{"formula": "amorphous organosilica (SiCOH) with a quarter of its siloxane linkages replaced by Si-CH2-Si (represented by Si32C16O48H32)", "case": "reaction Si-O + H2S → Si-SH + H-O of one molecule with one Si-O bond, attack at the Si of one SiO4 unit, 1.62 Å bond taken as typical, leaving O shared by 2 Si with a bridging angle of 136°", "xc": "r²SCAN+rVV10", "remark": "not checked against measurements; the glass is a bond-switching model", "pre-reactive complex energy relative to the separated reactants (free molecule and empty glass) [eV]": 0.37}
{"formula": "α-aluminum oxide", "case": "Mg_{Al}-Ge_{Al} complex, charge +1, spin 1/2, about C1 symmetry, nucleus: O with 4 Al at 1.84 to 2.06 Å, 2.73 Å from the atom with the most spin", "xc": "HSE06", "remark": "HSE06, which gave the structure, may spread the hole too far", "oxygen-17 hyperfine interaction tensor eigenvalue closest to zero [MHz]": 5.24, "intermediate-magnitude principal value of the ¹⁷O hyperfine tensor [MHz]": 5.33, "¹⁷O A-tensor eigenvalue of largest magnitude [MHz]": -18.5, "core-polarization contribution to the ¹⁷O isotropic hyperfine coupling constant [MHz]": 6.42}
{"formula": "TaC", "sg": "Fm-3m", "case": "Br trapped at a vacancy of Ta, Br next to 5 Ta and 9 C, host C displaced off the lattice sites", "xc": "PBEsol on rescaled r²SCAN geometries", "remark": "not checked against measurements; the small cell strains the interstitial, raising its energy", "ZPE-uncorrected E_bind(Br_i–vacancy) with attraction taken as positive [eV]": 5.85, "Br–vacancy binding energy (relative to interstitial Br, positive for attraction, with r2SCAN ZPE correction) [eV]": 5.85}
{"formula": "bare monoclinic ZrO2(-111)", "case": "F atom (bonded to C; one of 6 alike) of intact adsorbed octafluorocyclobutane, coverage 0.75 per nm²", "xc": "r²SCAN ΔSCF on r²SCAN+rVV10 geometries", "remark": "its lab check passed, but had no case like this", "binding energy Eb of the fluorine 1s level with respect to the vacuum level of the surface without adsorbates (calibrated to one measured line) [eV]": 694.37}
{"formula": "Al(C2H5)2Cp adsorbed on Al/Cu-terminated η2-CuAl(001) (axes b < c < a)", "xc": "r²SCAN+rVV10//rev-vdW-DF2", "remark": "the same calculation in rev-vdW-DF2 missed its lab check; an adsorbate's ring lies on the surface, and has nearly left its metal", "formation energy (against Al(C2H5)2Cp(g)) [eV]": -1.68, "formation energy referenced to solid Al and gas-phase CH4 and H2 [eV]": 7.99}
{"formula": "dimer-reconstructed Si0.5Ge0.5(100) bearing OH on Si and H on Ge in all dimers, in an alternating left-right pattern along the row", "case": "surface O atom (bonded to Si, and to W of the adsorbate; 0.1 Å below the adsorbate-free surface's top heavy atom) beside the adsorbed product of the step O-H* + WF6 → O-WF5* + HF, surface concentration Γ = 0.82 nm⁻²", "xc": "r²SCAN on r²SCAN+rVV10 geometries", "remark": "one random arrangement of the alloy; the product may have lower forms; less sure, as electrons probably drifted into a level that the hole pulls down", "Bader charge on O in the core-hole state, including the charge of the hole [e]": -0.81}
{"formula": "amorphous In-Ga-Zn-O (In:Ga:Zn = 5:1:3)", "case": "O atom (bonded to 2 In, 1 Ga and 1 Zn; 3.72 Å from the defect) at an O vacancy (charge +2; the missing O was bonded to 2 In and 2 Zn; nearest metals In at 2.3 Å, In at 2.5 Å, Zn at 2.5 Å, Zn at 2.7 Å and Zn at 2.8 Å)", "xc": "LAK on r²SCAN geometries", "remark": "such values missed their lab check; a learned potential made the glass; includes a lasting rearrangement of the glass; the sign means little, as η is near 1", "¹⁷O quadrupole coupling constant (C_Q) [MHz]": 0.97}
{"formula": "gaseous InF3(py)", "case": "name: trifluoro(pyridine)indium", "xc": "binary-encounter-Bethe (BEB) theory on G0W0 levels//ωB97X-D3(BJ)", "remark": "this method missed its lab check", "maximum of the total ionization cross section σ_ion(E) for electron collisions [Å²]": 19.5}
{"formula": "the reaction Ir(CH2CHCH2)(CO)3(g) + 19/2 O3(g) → Ir(s) + 6 CO2(g) + 2 H2(g) + 19/2 O2(g) + 1/2 H2O(g)", "xc": "optB88-vdW//rev-vdW-DF2", "remark": "this method missed its lab check, putting depositions too far uphill", "reaction energy from total electronic energies [eV]": -33.77, "ΔG_rxn (200 °C, each gas at 1 bar) [eV]": -38.48, "ΔG_rxn (300 °C, each gas at 1 bar) [eV]": -39.44, "ΔG_rxn (400 °C, each gas at 1 bar) [eV]": -40.37}
{"formula": "N(CH3)2 adlayer on Al-terminated NiAl(100)", "case": "slab cell with a surface area of 1.0 nm²", "xc": "rev-vdW-DF2", "surface work function at 1.0 adsorbates/nm² [eV]": 3.61, "average QTAIM (Bader) charge per adsorbate at 1.0 nm⁻² [e]": -0.93, "surface work function at 2.0 adsorbates/nm² [eV]": 3.16, "average QTAIM (Bader) charge per adsorbate at 2.0 nm⁻² [e]": -0.95, "surface work function at 3.0 adsorbates/nm² [eV]": 2.83, "average QTAIM (Bader) charge per adsorbate at 3.0 nm⁻² [e]": -0.94}
{"formula": "N vacancy with added O near the Al2O3/Al0.25Ga0.75N(0001) interface", "case": "depth 1.5 Å in the Al0.25Ga0.75N, Ga-polar (0001) face against Al2O3, interface 1", "xc": "TASK", "remark": "one site in one model; shallow levels aren't counted", "charge state with minimum formation energy at the Al0.25Ga0.75N VBM [e]": 1, "stable charge state at the CBM of Al0.25Ga0.75N [e]": -1}
{"formula": "CoSi", "sg": "P213", "case": "interstitial S, most stable site, S taken from S2 gas", "xc": "r²SCAN+rVV10 on rescaled r²SCAN geometries", "remark": "not checked against measurements; the small cell strains the interstitial, raising its energy", "energy of solution ΔE_sol (ZPE not included) [eV]": 6.31, "solution energy E_sol with r²SCAN ZPE [eV]": 6.38}
{"formula": "tetragonal HfSiO4 (hafnium orthosilicate)", "sg": "I4_1/amd, no. 141", "case": "P_{Si}-N_{O} complex, charge +1, spin 1/2, about Cs symmetry, nucleus: P with 3 O at 1.54 Å and 1 N at 1.63 Å, part of the defect, 1.63 Å from the atom with the most spin", "xc": "r²SCAN on HSE06 geometries", "remark": "the isotropic part lacks core polarization", "³¹P Fermi contact hyperfine constant [MHz]": -84.0, "³¹P dipolar HFC A_dip (A∥ = A_iso + 2A_dip) [MHz]": -2.09}
{"formula": "Ru substituting for Al at the (211) twin boundary in θ-CuAl2", "case": "1.36 solute atoms per nm²", "xc": "r²SCAN", "remark": "may include another fault beside the boundary", "nearest-neighbor Ru-Al distance (shortest) [Å]": 2.49, "nearest-neighbor Ru-Cu distance (shortest) [Å]": 2.74, "Ru solute Bader net charge [e]": -2.53, "expansion normal to the boundary relative to the clean boundary [Å]": -0.02}
{"formula": "Si2N2O with an amorphous structure", "case": "reaction Si-N + HCl → Si-Cl + H-N of one molecule with one Si-N bond, 3 typical bonds, averaged", "xc": "r²SCAN on r²SCAN+rVV10 geometries", "remark": "the same calculation in r2SCAN+rVV10 missed its lab check on reaction energies; a learned potential made the glass; many such bonds gave no path; at some sites the attacked bond doesn't fully break", "energy of reaction from the separated gas molecule and glass, negative when energetically favored [eV]": 1.55}
{"formula": "reactant-side complex in the gas-phase protolytic ligand exchange HfI4 + CH3C(O)OH → Hf(CH3C(O)O)I3 + HI", "case": "singlet state", "xc": "ωB97X-D3(BJ)", "ΔS with respect to the free reactants at 298 K and 1 bar [J/(mol K)]": -152.0, "sum of Hirshfeld atomic charges Σq over the fragment from reactant 1 [e]": -0.22}
{"formula": "the gas-phase ligand exchange MgCp2 + AlCl3 → MgCpCl + AlCpCl2", "xc": "collision-limit rate theory on ωB97M-V//ωB97X-D3(BJ)", "remark": "not checked against measurements; no saddle was found, and the real rate may be far lower; the pair may be trapped as a complex", "log10 per-collision reaction probability (upper bound, 100 °C, high-pressure limit)": -0.1, "log10 per-collision reaction probability (upper bound, 200 °C, high-pressure limit)": -0.1, "log10 per-collision reaction probability (upper bound, 300 °C, high-pressure limit)": -0.1, "log10 per-collision reaction probability (upper bound, 400 °C, high-pressure limit)": -0.1}
{"formula": "ferroelectric orthorhombic hafnia", "case": "C_{O}, oxygen site having 4 hafnium neighbours, mean distance 2.18 Å, excess of spin-up over spin-down worth 0 μB at charge +4 and 1 μB at charge +3, charge +4 relaxed to a metastable form", "xc": "HSE06", "remark": "it has rearranged away from the named sites; such energies were too low in their lab check", "vertical luminescence energy for conduction-band electron capture, initial defect charge +4 [eV]": 2.13, "optical ionization energy (vertical) for electron detrapping from charge +3 [eV]": 5.17, "vertical emission energy for radiative capture of a hole by the defect in charge state +3 [eV]": 0.92, "vertical absorption energy for exciting a valence band electron to the defect at charge +4 [eV]": 3.96}
{"formula": "amorphous In-Zn oxide (In:Zn = 1:2)", "case": "O atom (bonded to 2 In and 2 Zn; 2.99 Å from the defect) at an O vacancy with one H 2.5 Å away (charge -1; as H on metal; the missing O was bonded to 1 In and 3 Zn; the metals nearest to the vacant site are In at 1.6 Å, Zn at 1.8 Å, Zn at 1.8 Å, Zn at 2.1 Å and In at 3.4 Å)", "xc": "r²SCAN", "remark": "not checked against measurements; a learned potential made the glass; it may ionize in a larger cell; metals trap two of the electrons, and in HSE06 such forms are almost never as stable as charge +1; without the cell's charged background, about 0.2 eV higher per unit of positive charge; with the core hole its sign may differ", "ΔEB(O 1s, initial state) with respect to the pristine-film O average [eV]": 0.03, "O 1s binding energy shift without final-state effects, relative to the same atom in the absence of the defect [eV]": 0.15}
{"formula": "formation of [B(H3SiO4)2(OH)] and H2O from [B(H3SiO4)(OH)2] and H4SiO4 in aqueous solution", "case": "ligand, in any protonation state: silicate", "xc": "PBE0-D3(BJ)/SMD//B3LYP-D4 with 12 explicit outer waters", "remark": "not checked against measurements, and ωB97M-V/SMD's mean absolute error on binding constants is 2.5 log units", "decimal logarithm of the equilibrium constant K at 25 °C": -2.2}
{"formula": "cubic Mo3Si (trimolybdenum silicide)", "sg": "Pm-3n, no. 223", "case": "Cu_{Mo}", "xc": "PBEsol on r²SCAN geometries", "remark": "not checked against measurements", "solution energy of Cu relative to bulk Cu and bulk Mo [eV]": 1.95}
{"formula": "Ru(0001), with a quarter layer of O in hcp hollows (2×2)", "case": "band of the antisymmetric C-H stretch of CH3 bonded to Al (2 modes per cell) at the reacting site after the step AlMe3 → AlMe2* + Me*, 1.0 nm² cell", "xc": "r²SCAN+rVV10", "remark": "the product may have lower forms", "average interatomic distance in the bonds that stretch [Å]": 1.095, "Cartesian force constant of the bonded pair projected onto the bond axis [eV/Å²]": 29.9}
{"formula": "otherwise H-terminated Si(110)", "case": "band of the Si-H stretch of SiH bonded to Ge and two Si (one mode per cell) beside the reacting site before the step SiH3CH3(g) → SiH2CH3* + H* (at two bonded surface atoms (bare Ge and bare Ge)), 1.3 nm² per periodic cell", "xc": "GGA-PBEsol", "vibrational frequency in the harmonic approximation [cm⁻¹]": 2061}
{"formula": "gaseous ReO2(NH2)", "case": "name: amidodioxorhenium", "xc": "binary-encounter-Bethe (BEB) theory on G0W0 levels//ωB97X-D3(BJ)", "remark": "not checked against measurements", "electron-impact ionisation rate coefficient for Maxwellian electrons at kT = 2 eV [m³/s]": 3.1e-16, "electron-impact ionisation rate coefficient for Maxwellian electrons at kT = 3 eV [m³/s]": 2.3e-15, "electron-impact ionisation rate coefficient for Maxwellian electrons at kT = 5 eV [m³/s]": 1.4e-14, "electron-impact ionisation rate coefficient for Maxwellian electrons at kT = 10 eV [m³/s]": 7.3e-14}